Computed values

At the DFT-r2SCAN level, a neutral Ti interstitial in Pb2TiTaO6 (P4/mmm) (30-atom cell, from the pure elements) shows a defect formation energy of 2.71 eV.
At the DFT-PBE level, the (111) face of thallium tungsten chloride Tl₂WCl₆ (No. 225) (5.8 Å film) shows a work function of 4.48 eV.